First-principles data

According to SevenNet-l3i5 (machine-learned potential), ordered NaTa₀.₅Nb₀.₅O₃ (#146) (+1% isotropic strain within the (0001) plane) has a mean atomic volume of 13.6 Å³/atom.
At the GGA-PBEsol level, ZrMoN₂ (#187) (+3% isotropic strain within the (0001) plane) shows a density of states within about 0.2 eV of the Fermi energy of 0.276 states/eV per atom, an average electron speed at the Fermi level of 2.288 10⁵ m/s, an energy relative to the unstrained structure of 33.72 meV per atom and an average of the two in-plane principal stresses (tension taken as positive) of 16.24 GPa.